## Sc6WO12 (R-3, No. 148)
GLLB-SC results
theoretical GLLB-SC direct–fundamental gap difference: 0.13 eV

## K2MgCl4 (I4/mmm, No. 139)
GLLB-SC results
theoretical GLLB-SC direct–fundamental gap difference: 0.22 eV

## CsAu(IO3)4 (P-1, No. 2)
GLLB-SC results
theoretical GLLB-SC direct–fundamental gap difference: 0.04 eV